First-principles data

| Formula | System | Theory | Remark | Result |
|---|---|---|---|---|
| SiO₂(101) surface (α-cristobalite) bearing 4.9 OH/nm² as single silanols | reaction O-SiMe2(NMe2)* + N2O → O-SiMe(NMe2)(OMe)* + N2 (oxidant's insertion; following O-H* + SiMe2(NMe2)2 → O-SiMe2(NMe2)* + HNMe2; the grafted Si is bonded to one O of the surface), 1.63 nm² supercell | transition-state theory on r²SCAN+rVV10 | not checked against measurements | log10 of the rate of crossing the barrier in s⁻¹ (from the gas at 1 Torr, per free site, 100 °C) -29.2; log10 of the rate of crossing the barrier in s⁻¹ (from the gas at 1 Torr, per free site, 200 °C) -22.4; log10 of the rate of crossing the barrier in s⁻¹ (from the gas at 1 Torr, per free site, 300 °C) -18.0; log10 of the rate of crossing the barrier in s⁻¹ (from the gas at 1 Torr, per free site, 400 °C) -14.9; log10 of the rate constant of crossing the barrier in s⁻¹ (from the adsorbed state, 100 °C) -23.0; log10 of the rate constant of crossing the barrier in s⁻¹ (from the adsorbed state, 200 °C) -15.6 |
| Cl-covered Si(110) | reaction SiH2(g) + Cl* → SiH2Cl* (insertion in a surface bond) at a surface Si atom, 1.25 nm² cell | transition-state theory on RPBE//r²SCAN+rVV10 | not checked against measurements; a structure isn't fully relaxed; includes the strain of a crowded layer | log10 of the rate of crossing the barrier in s⁻¹ (from the gas at 1 Torr, per free site, 400 °C) -3.8; log10 of the rate of crossing the barrier in s⁻¹ (from the gas at 1 Torr, per free site, 600 °C) -2.4; log10 of the rate of crossing the barrier in s⁻¹ (from the gas at 1 Torr, per free site, 800 °C) -1.6; log10 of the rate of crossing the barrier in s⁻¹ (from the gas at 1 Torr, per free site, 1000 °C) -0.9 |
| 4H-SiC(0001), with one H on each top Si atom | etch step (*C)2SiF2 + HF(g) → (*C)SiF3 + *CH (HF breaking the Si-C back bond; once the site has reacted with 1 HF), 0.98 nm² cell | transition-state theory on r²SCAN+rVV10 | this method missed its lab check on barriers; on the hexagonally stacked one of this polytype's two terraces | log10 of the rate of crossing the barrier in s⁻¹ (from the gas at 1 Torr, per free site, 25 °C) -27.5; log10 of the rate of crossing the barrier in s⁻¹ (from the gas at 1 Torr, per free site, 250 °C) -14.7; log10 of the rate of crossing the barrier in s⁻¹ (from the gas at 1 Torr, per free site, 600 °C) -7.8; log10 of the rate constant of crossing the barrier in s⁻¹ (from the adsorbed state, 25 °C) -21.8; log10 of the rate constant of crossing the barrier in s⁻¹ (from the adsorbed state, 250 °C) -7.7 |
| Cl-terminated Si₀.₅Ge₀.₅(001)-(2×1) at the in-plane lattice parameter of Si (−2.0% strain) | reaction SiH4(g) + Cl* → H* + SiH3Cl(g) (exchange with a surface group; the two bonds swap partners) at a surface Si atom, 2.36 nm² supercell | transition-state theory on HSE06-D3(BJ)//r²SCAN+rVV10 | not checked against measurements; one random arrangement of the alloy | log10 of the rate of crossing the barrier in s⁻¹ (from the gas at 1 Torr, per free site, 400 °C) -7.2; log10 of the rate of crossing the barrier in s⁻¹ (from the gas at 1 Torr, per free site, 600 °C) -4.8; log10 of the rate of crossing the barrier in s⁻¹ (from the gas at 1 Torr, per free site, 800 °C) -3.3; log10 of the rate of crossing the barrier in s⁻¹ (from the gas at 1 Torr, per free site, 1000 °C) -2.2 |
| otherwise H-covered Ge(001)-2×1 | reaction SiH2Cl2(g) → SiH2Cl* + Cl* (dissociative adsorption; SiH2Cl goes to the Ge atom and Cl to the Sn atom) at the two atoms of one dimer (bare Ge and bare Sn), 2.56 nm² cell | transition-state theory on HSE06-D3(BJ)//r²SCAN+rVV10 with a ωB97M-V cluster correction | r2SCAN+rVV10 missed its lab check on barriers; a barrierless path may exist | log10 of the rate of crossing the barrier in s⁻¹ (from the gas at 1 Torr, per free site, 300 °C) -0.6; log10 of the rate of crossing the barrier in s⁻¹ (from the gas at 1 Torr, per free site, 400 °C) -0.3; log10 of the rate of crossing the barrier in s⁻¹ (from the gas at 1 Torr, per free site, 500 °C) -0.1; log10 of the rate constant of crossing the barrier in s⁻¹ (from the adsorbed state, 300 °C) 5.6; log10 of the rate constant of crossing the barrier in s⁻¹ (from the adsorbed state, 400 °C) 6.5; log10 of the rate constant of crossing the barrier in s⁻¹ (from the adsorbed state, 500 °C) 7.2 |
| NH₂/NH-terminated β-Si₃N₄(0001) (6.0 NH₂/nm², 6.0 NH/nm²) | etch step (*N)2(*NH)Si(CH3) + H2O(g) → (*N)2Si(CH3)(OH)···*NH2 (H2O adding across the Si-N back bond (to *NH)), cell area 1.50 nm² | transition-state theory on rev-vdW-DF2//r²SCAN+rVV10 | r2SCAN+rVV10 missed its lab check on barriers | log10 of the rate of crossing the barrier in s⁻¹ (from the gas at 1 Torr, per free site, 25 °C) -24.9; log10 of the rate of crossing the barrier in s⁻¹ (from the gas at 1 Torr, per free site, 250 °C) -13.6; log10 of the rate of crossing the barrier in s⁻¹ (from the gas at 1 Torr, per free site, 600 °C) -7.4; log10 of the rate constant of crossing the barrier in s⁻¹ (from the adsorbed state, 25 °C) -21.1; log10 of the rate constant of crossing the barrier in s⁻¹ (from the adsorbed state, 250 °C) -6.9; log10 of the rate constant of crossing the barrier in s⁻¹ (from the adsorbed state, 600 °C) 0.7 |
| H-covered Ge(001)-2×1 | reaction Si2H6(g) + H* → SiH3* + SiH4(g) (exchange with a surface group; the two bonds swap partners) at a surface Ge atom, 2.56 nm² cell | transition-state theory on ωB97M-V//r²SCAN+rVV10 | not checked against measurements | log10 of the rate of crossing the barrier in s⁻¹ (from the gas at 1 Torr, per free site, 300 °C) -15.8; log10 of the rate of crossing the barrier in s⁻¹ (from the gas at 1 Torr, per free site, 400 °C) -13.0; log10 of the rate of crossing the barrier in s⁻¹ (from the gas at 1 Torr, per free site, 500 °C) -10.9; log10 of the rate constant of crossing the barrier in s⁻¹ (from the adsorbed state, 300 °C) -9.2; log10 of the rate constant of crossing the barrier in s⁻¹ (from the adsorbed state, 400 °C) -5.9; log10 of the rate constant of crossing the barrier in s⁻¹ (from the adsorbed state, 500 °C) -3.4 |
| GaN (0001) face covered with adsorbed hydrogen | reaction GeH4(g) + H* → GeH3* + H2(g) (exchange with a surface group; the molecule's H atom bonds to the surface group's H atom, and the rest of the molecule stays on the surface) at a surface Ga atom, three-quarters of the surface atoms H-terminated, A = 1.05 nm² per cell | transition-state theory on ωB97M-V//r²SCAN+rVV10 | not checked against measurements | log10 of the rate of crossing the barrier in s⁻¹ (from the gas at 1 Torr, per free site, 700 °C) -1.0; log10 of the rate of crossing the barrier in s⁻¹ (from the gas at 1 Torr, per free site, 900 °C) -0.1; log10 of the rate of crossing the barrier in s⁻¹ (from the gas at 1 Torr, per free site, 1100 °C) 0.6; log10 of the rate constant of crossing the barrier in s⁻¹ (from the adsorbed state, 700 °C) 4.7; log10 of the rate constant of crossing the barrier in s⁻¹ (from the adsorbed state, 900 °C) 6.0; log10 of the rate constant of crossing the barrier in s⁻¹ (from the adsorbed state, 1100 °C) 6.9 |
| α-Al₂O₃(0001) slab with a fluorinated surface holding 15.3 F per nm² | ligand transfer F* + Zn(CH3)2 → CH3* + ZnF(CH3), which hands CH3 to a top Al atom (originally bonded to 3 O and 3 F), 1.37 nm² supercell | transition-state theory on HSE06-D3(BJ)//r²SCAN+rVV10 | r2SCAN+rVV10 missed its lab check on barriers; a surface atom is also pulled from its site; the products lie above the transition state | log10 of the rate of crossing the barrier in s⁻¹ (from the gas at 1 Torr, per free site, 150 °C) -17.0; log10 of the rate of crossing the barrier in s⁻¹ (from the gas at 1 Torr, per free site, 250 °C) -13.3; log10 of the rate of crossing the barrier in s⁻¹ (from the gas at 1 Torr, per free site, 350 °C) -10.8; log10 of the rate constant of crossing the barrier in s⁻¹ (from the adsorbed state, 150 °C) -10.0; log10 of the rate constant of crossing the barrier in s⁻¹ (from the adsorbed state, 250 °C) -5.7; log10 of the rate constant of crossing the barrier in s⁻¹ (from the adsorbed state, 350 °C) -2.7 |
| α-MoO₃ (010), clean surface | etch step ClF3(g) → ClF2 (on 1 O) + F (on 1 Mo) (ClF3 breaking its Cl-F bond), 1.29 nm² supercell | transition-state theory on ωB97M-V//r²SCAN+rVV10 | not checked against measurements; the slab may be too thin | log10 of the rate of crossing the barrier in s⁻¹ (from the gas at 1 Torr, per free site, 25 °C) -8.7; log10 of the rate of crossing the barrier in s⁻¹ (from the gas at 1 Torr, per free site, 250 °C) -4.8; log10 of the rate of crossing the barrier in s⁻¹ (from the gas at 1 Torr, per free site, 600 °C) -2.6; log10 of the rate constant of crossing the barrier in s⁻¹ (from the adsorbed state, 25 °C) -2.4; log10 of the rate constant of crossing the barrier in s⁻¹ (from the adsorbed state, 250 °C) 3.4; log10 of the rate constant of crossing the barrier in s⁻¹ (from the adsorbed state, 600 °C) 6.6 |
| hydroxylated monoclinic ZrO2(-111), with 4.5 bridging OH per nm² | reaction (O)2Zr(C5H5)(NMe2)* + H2O → (O)2Zr(C5H5)(OH)* + HNMe2 (co-reactant's ligand exchange; following O-H* + ZrCp(NMe2)3 → O-Zr(C5H5)(NMe2)2* + HNMe2 and then O-H* + O-Zr(C5H5)(NMe2)2* → (O)2Zr(C5H5)(NMe2)* + HNMe2; the grafted Zr is bonded to three O of the surface), 1.33 nm² cell | transition-state theory on ωB97M-V//r²SCAN+rVV10 | r2SCAN+rVV10 missed its lab check on barriers | log10 of the rate of crossing the barrier in s⁻¹ (from the gas at 1 Torr, per free site, 300 °C) 4.6; log10 of the rate of crossing the barrier in s⁻¹ (from the gas at 1 Torr, per free site, 400 °C) 4.3; log10 of the rate constant of crossing the barrier in s⁻¹ (from the adsorbed state, 100 °C) 2.5; log10 of the rate constant of crossing the barrier in s⁻¹ (from the adsorbed state, 200 °C) 4.8; log10 of the rate constant of crossing the barrier in s⁻¹ (from the adsorbed state, 300 °C) 6.3; log10 of the rate constant of crossing the barrier in s⁻¹ (from the adsorbed state, 400 °C) 7.4 |
| clean Si(001)-2×1 having a lone gallium atom in the subsurface position just under the site | reaction PH3(g) → PH2* + H* (dissociative adsorption) at the two atoms of one dimer (bare Si and bare Si), 2.36 nm² supercell | transition-state theory on r²SCAN+rVV10 | this method missed its lab check on barriers | log10 of the rate of crossing the barrier in s⁻¹ (from the gas at 1 Torr, per free site, 800 °C) 4.7; log10 of the rate of crossing the barrier in s⁻¹ (from the gas at 1 Torr, per free site, 1000 °C) 4.4 |
| TiN(111), with a full layer of O in the places of the next N, and H on one O in three | etch step *Ti + *OH + HCl(g) → *Ti-Cl + H2O(g) (HCl turning OH into H2O), 0.93 nm² supercell | transition-state theory on r²SCAN+rVV10 | not checked against measurements; a lower path may exist; a structure isn't fully relaxed; a surface atom is also pulled from its site; the products lie above the transition state | log10 of the rate of crossing the barrier in s⁻¹ (from the gas at 1 Torr, per free site, 25 °C) -28.6; log10 of the rate of crossing the barrier in s⁻¹ (from the gas at 1 Torr, per free site, 250 °C) -15.1; log10 of the rate of crossing the barrier in s⁻¹ (from the gas at 1 Torr, per free site, 600 °C) -7.8; log10 of the rate constant of crossing the barrier in s⁻¹ (from the adsorbed state, 25 °C) -28.4; log10 of the rate constant of crossing the barrier in s⁻¹ (from the adsorbed state, 250 °C) -10.6; log10 of the rate constant of crossing the barrier in s⁻¹ (from the adsorbed state, 600 °C) -1.2 |
| clean GaAs(001)-c(4×4)β | reaction H2(g) → H* + H* (dissociative adsorption) at the two atoms of one dimer (bare As and bare As), the dimer is the middle one of its block, 1.28 nm² cell | transition-state theory on r²SCAN+rVV10 | this method missed its lab check on barriers | log10 of the rate of crossing the barrier in s⁻¹ (from the gas at 1 Torr, per free site, 400 °C) -11.3; log10 of the rate of crossing the barrier in s⁻¹ (from the gas at 1 Torr, per free site, 550 °C) -8.5; log10 of the rate of crossing the barrier in s⁻¹ (from the gas at 1 Torr, per free site, 700 °C) -6.5 |
| hydroxylated monoclinic HfO2(-111), with 2.3 terminal OH and 2.3 bridging OH per nm² | reaction O-HfBr3* + H2O → O-HfBr2(OH)* + HBr (co-reactant's ligand exchange; following O-H* + HfBr4 → O-HfBr3* + HBr; the grafted Hf is bonded to two O and one OH of the surface), 1.31 nm² cell | transition-state theory on RPBE//r²SCAN+rVV10 | r2SCAN+rVV10 missed its lab check on barriers; a higher saddle may lie on the way; a lower path may exist; other bonds change too; the barrier may be largely the molecule's release from another site; the products lie above the transition state | log10 of the rate of crossing the barrier in s⁻¹ (from the gas at 1 Torr, per free site, 400 °C) -2.6; log10 of the rate constant of crossing the barrier in s⁻¹ (from the adsorbed state, 100 °C) -7.7; log10 of the rate constant of crossing the barrier in s⁻¹ (from the adsorbed state, 200 °C) -3.2; log10 of the rate constant of crossing the barrier in s⁻¹ (from the adsorbed state, 300 °C) -0.3; log10 of the rate constant of crossing the barrier in s⁻¹ (from the adsorbed state, 400 °C) 1.7 |